When the neutral Ni vacancy (site 4 of 5) in Ni₅Cu₇ (space group Pmm2, no. 25) (48-site supercell) is calculated with r2SCAN, the DOS within ~0.4 eV of EF is 0.785 states/eV per atom, the spin polarization near EF is -46.71 %, the total magnetic moment per cell is 8.556 Bohr magnetons and the largest single-site spin moment (m_max) is 0.665 Bohr magnetons.
When Cl on the Te site (next to 3 Be and 1 Zn) in Be₃HgZn₂Te₆ (space group P3m1, no. 156) (on 1 of 18 sublattice sites) is calculated with MS1 (remark: doubtful: it includes the strain energy of another functional's geometry), the energy of substitution is 1.13 eV.
When a neutral Zr-on-Ru antisite (next to 4 Hf and 4 Zr) in Hf₃ZrRu₄ (space group Pmmm, no. 47) (32-site supercell, all Δμ = 0 relative to the elemental phases) is calculated with OFR2 (remark: doubtful: it includes the strain energy of another functional's geometry), the E_f is 2.68 eV.
When the Sc₂Ni₂Zn (010) surface (space group Immm, no. 71) (7.7 Å slab) is calculated with r2SCAN+rVV10, the DOS within ~0.2 eV of EF is 0.878 states/eV per atom.
When the neutral N vacancy (next to 2 Al, 1 Ga and 1 In) in InGa₃Al₂N₆ (space group P31m, no. 157) (36-site supercell) is calculated with LDA, the calculated largest spacing between adjacent energy levels near the Fermi level is 2.061 eV and the calculated highest occupied to lowest unoccupied eigenvalue gap is 0.000 eV.
We ran HSE06 on vanadium on the Pd site in hexagonal palladium monotelluride (on 1 of 16 sublattice sites) and found that its total magnetic moment per cell is 3.038 Bohr magnetons and its largest single-site spin moment (m_max) is 2.635 Bohr magnetons.
We ran WC on SrZn₂Al₅ (space group Immm, no. 71) and found that its DOS within ~0.2 eV of EF is 0.267 states/eV per atom.
When a sheet of SnAt2 (space group P63mc) (1 layer) is calculated with TASK, the me* is 0.24 m₀.
When Ca2RhF8 (space group C2/m) is calculated with PBEsol, the E_form is -2.84 eV/atom.
When MgRh₂Ni (space group I4̄m2, no. 119) is calculated with SevenNet-l3i5 (machine-learned potential), the single-crystal elastic constant C44 is 70.85 GPa, the Hill-averaged Poisson ratio is 0.386, the polycrystalline longitudinal elastic wave velocity vl is 5.368 km s⁻¹, the transverse wave speed cT in a polycrystalline solid is 2.316 km s⁻¹ and the Debye temperature from elastic constants is 324.1 K.
We ran r2SCAN on the neutral Ti vacancy in Ti₂CdC (space group P6₃/mmc, no. 194) (32-site supercell) and found that its DOS within ~0.4 eV of EF is 0.628 states/eV per atom.
We ran EV93 on BaZnGe (space group Cmcm, no. 63) and found that its DOS within ~0.4 eV of EF is 0.316 states/eV per atom.
We ran HSEsol on the (11-20) surface of TiIrGe (space group P-6m2) (8.5 Å film) and found that its workfunction is 4.68 eV.
We ran vdW-DF2 on TaWReS₆ (space group Cm, no. 8) and found that its E_form is -0.90 eV/atom.
We ran r2SCAN on HfTaV (space group P3m1, no. 156) and found that its net magnetization is 0.54 Bohr magnetons per atom.
When K₂AlF₆ (space group P3̄m1, no. 164) is calculated with PET-MAD-S 1.6 (machine-learned potential), the atomic volume is 13.7 Å³ per atom.